## gaseous Ru(NH2)2⁺, doublet, cation of: diamidoruthenium
r2SCAN-D4//ωB97X-D3(BJ) results
quartet–doublet electronic energy gap (E_Q − E_D): 0.10 eV

## (Mg, Ta)-codoped w-GaN with Mg on 8.33% and Ta on 4.17% of cation sites, fully relaxed, single Ga42Mg4Ta2N48 SQS
LDA results
remark: not checked against measurements
κ_⊥ (static, perpendicular to c, fixed strain): 10.04
ε_33^S (static): 11.19

## (111) surface of silicon with one H atop every top-layer Si atom, etch step (*Si)GeCl3 + H(g) → *Si• + GeHCl3(g) (H• breaking the last Ge-Si back bond, from the Ge side), cell area 1.15 nm²
r2SCAN+rVV10 results
remark: this method missed its lab check on barriers; its electronic state is in doubt; semilocal DFT tends to lower or remove radicals' barriers; the saddle covers only a later part of the step
ΔE‡ relative to the initial state: 0.20 eV
E_a,overall (largest rise from any state to a later one, incl. desorption): 0.31 eV

## single Sb adatom on free-standing graphene with a divacancy whose reconstruction gives three five-membered and three seven-membered rings, at the first-order saddle point of the penetration path
r2SCAN+rVV10 results
out-of-plane distance from the centre plane of the sheet: 0.00 angstrom
Bader charge on the Sb atom: 1.75 e
local magnetic moment on the Sb atom from Hirshfeld partitioning: 0.00 μB
total magnetic moment: 0 μB
closest Sb–C distance: 2.00 angstrom
ΔE_def(sheet): 10.39 eV

## bare NiSi(010), in the setting Pnma, whose b is the shortest axis, C atom (bonded to 3 H and N; one of 4 alike) of intact adsorbed SiH2(NMe2)2, coverage 0.89 per nm²
PBEsol ΔSCF on r2SCAN+rVV10 geometries results
remark: not checked against measurements; the thin slab distorts; the surface is metastable, as it has a lower form; the hole is probably overscreened in this small cell; a charge-transfer final state, so the main line may lie higher
core-level C 1s binding-energy shift (relative to C bonded to 3 H and N in gaseous SiH2(NMe2)2, after adding the adsorbate-free surface's work function): -0.03 eV

## reaction SiHI2* → SiI2* + H* on Si-terminated ZrSi2(021) (axes c < a < b)
rev-vdW-DF2 results
remark: this method missed its lab check
E_a from the adsorbed reactant: 0.47 eV

## two H at a single O vacancy site in amorphous Ga Zn oxide with Ga and Zn in the atomic ratio 5:1, per-site values, averaged
HISS results
remark: a learned potential made the glass; not checked against measurements
(0/2+) charge transition level below the CBM: 0.51 eV
(+2/0) charge transition level below the conduction band minimum, after any downhill hop in each charge state: 0.64 eV

## InP (F-43m), slip by 1/2[1-10] on (111), in the shuffle set, under 3% compressive strain along the plane's normal, counting the work against that constant stress
HSE06 on r2SCAN geometries results
remark: not checked against measurements
unstable stacking fault energy γ_usf with in-plane relaxation also allowed: 890 mJ/m²